According to PBEsol, YAuZn [Pnma] has a bulk modulus B_0 of 98 GPa.
At the PET-OMat-S (machine-learned potential) level, TiMnPtIn [F-43m] shows a softest optical mode frequency at q = 0 (negative if unstable) of 163.5 1/cm.